When cubic Cu₃Pt (Pm3̄m) (at a pressure of 3 GPa) is calculated with PBE (remark: doubtful), the density of states within about 0.2 eV of the Fermi energy is 0.444 states/eV per atom and the average vF is 5.325 10⁵ m/s.
When WMo2 (I4/mmm) is calculated with r²SCAN, the density of states within about 0.2 eV of the Fermi energy is 0.515 states/eV per atom, the average vF is 7.516 10⁵ m/s, the Drude plasma energy ħω_p averaged over directions is 7.989 eV, the Drude plasma frequency for light polarized in the basal plane is 7.953 eV, the ωp ∥ c is 8.059 eV and the bulk resistivity × MFP, directional mean is 7.111 10⁻¹⁶ Ω m².
We ran PBE on gamma-molybdenum monocarbide (P6̄m2) (at a pressure of 15 GPa) and found that its density of states within about 0.2 eV of the Fermi energy is 0.205 states/eV per atom and its average vF is 5.797 10⁵ m/s.
When hcp Hf (P63/mmc) (+4.5% shear strain between [0001] and [11-20]) is calculated with PBE, the density of states within about 0.2 eV of the Fermi energy is 0.825 states/eV per atom, the average vF is 3.641 10⁵ m/s, the Drude plasma energy ħω_p averaged over directions is 4.115 eV, the bulk resistivity × MFP, directional mean is 13.65 10⁻¹⁶ Ω m², the E(ε) − E(0) is 7.453 meV per atom and the shear stress σs is 2.341 GPa.